Computed values

1. germanium, Pt substitutional, ground-state configuration in each charge state: HSE06 (remark: the spin is unsure) hydrostatic strain-induced shift in formation energy for charge state q = 0 at ΔV/V = -1.5% -14 meV, hydrostatic strain-induced shift in formation energy for charge state q = 0 at ΔV/V = +1.5% 13 meV, change in defect formation energy at -2% biaxial strain in the (001) plane, most favorable orientation, charge state 0 -342 meV, change in defect formation energy at +2% biaxial strain in the (001) plane, most favorable orientation, charge state 0 -122 meV, formation enthalpy change of the defect in charge state 0 with uniaxial loading along [110] to -1% strain, preferred orientation -78 meV, formation enthalpy change of the defect in charge state 0 with uniaxial loading along [110] to +1% strain, preferred orientation -68 meV
2. bimolecular gas-phase abstraction step GeH3 + RhCl3 → GeH3Cl + RhCl2: PW6B95-D3(BJ)//ωB97X-D3(BJ) (remark: the same calculation in ωB97M-V missed its lab check on transition metals' reaction enthalpies; a ground state's spin is unsure) enthalpy of reaction at 298 K -211.5 kJ mol⁻¹
3. electron attachment to isolated Pt(OH)(pentane-2,4-dionato) followed by cleavage to the Pt(OH)⁻ anion and the neutral pentane-2,4-dionate radical, acac: acetylacetonato: ωB97M-V//ωB97X-D3(BJ) (remark: not checked against measurements) thermochemical onset at 0 K 1.72 eV
4. gaseous BH3, name: borane: binary-encounter-Bethe (BEB) theory on G0W0 levels//ωB97X-D3(BJ) (remark: not checked against measurements) electron collisional ionisation rate coefficient in a Maxwellian plasma with kT_e = 2 eV 3.4e-17 m³/s, electron collisional ionisation rate coefficient in a Maxwellian plasma with kT_e = 3 eV 4.2e-16 m³/s, electron collisional ionisation rate coefficient in a Maxwellian plasma with kT_e = 5 eV 3.6e-15 m³/s, electron collisional ionisation rate coefficient in a Maxwellian plasma with kT_e = 10 eV 2.2e-14 m³/s
5. AlInP2 in P-4m2, Mo substituting for In: HSE06 (remark: less sure for a partly filled d or f shell) ε(1+/0) − Ev 1.08 eV, Ec − ε(1+/0) 1.19 eV, ε(0/1−) − Ev 1.90 eV, Ec − ε(0/1−) 0.36 eV
6. α-cristobalite SiO2(101) with 4.9 single silanols per nm², reaction O-Mg(C5H5)* + N2H4 → O-Mg(NHNH2)* + CpH (co-reactant's ligand exchange; following O-H* + MgCp2 → O-Mg(C5H5)* + CpH; the grafted Mg is bonded to one O and one OH of the surface), 1.63 nm² cell: HSE06-D3(BJ)//r2SCAN+rVV10 with a ωB97M-V cluster correction (remark: r2SCAN+rVV10 missed its lab check on barriers; a lower path may exist; other bonds change too) transition-state energy relative to the adsorbed products 0.82 eV, overall energy barrier including desorption (largest rise from any state to a subsequent one) 1.38 eV
7. aqueous conversion of [Ba(C10H12N2O8)(H2O)2]²⁻ (roughly dodecahedral, singlet, ligand bound by 2 amine N and 4 carboxyl O) to [Ba(C10H12N2O8)(H2O)3]²⁻ (capped square antiprismatic, singlet, ligand bound by 2 amine N and 4 carboxyl O), balanced by liquid water; ligand, in any protonation state: ethylenediaminetetraacetate: r2SCAN-D4/SMD//B3LYP-D4 with no outer waters (remark: not checked against measurements) ΔG° at 25 °C 0.3 kJ mol⁻¹
8. the reaction CH3CCHC(CH3)O* → CH3CCHCCH3* + O* on Al-terminated NiAl(100): rev-vdW-DF2 (remark: not checked against measurements) reaction energy with each species adsorbed separately -1.27 eV